{"compound": "P2O3", "space_group": "Fd-3m", "method": "DFT (LDA)", "reciprocal of the direction-averaged inverse hole effective mass [m₀]": 3.497}
{"compound": "CdSSe4", "space_group": "Pmn2_1", "system": "-0.8% uniaxial strain along [100]", "method": "r²SCAN+D3(BJ)", "reciprocal of the direction-averaged inverse hole effective mass [m₀]": 0.537, "strain energy per atom [meV per atom]": 0.360, "uniaxial stress (tension positive) [GPa]": -0.395}
{"compound": "ordered InTe0.5Se0.5", "space_group": "P6_3mc", "method": "rSCAN", "reciprocal of the direction-averaged inverse hole effective mass [m₀]": 0.175}
{"compound": "Hg2Ge2N3Cl3", "space_group": "R3", "method": "DFT-r2SCAN", "reciprocal of the direction-averaged inverse hole effective mass [m₀]": 0.755}